Simulation summary

Compound; System; Theory; Remark; Energy relative to AbC AbC stacking [meV per unit cell]; Interlayer spacing between the facing atomic planes [Å]
parallel bilayer of ZrSe2 midway between AbC AbC and AbC BcA stacking; sites lettered from the bottom, anions in capitals; optB86b-vdW; "not checked against measurements; sensitive to the choice of valence shells"; 34.65; 3.156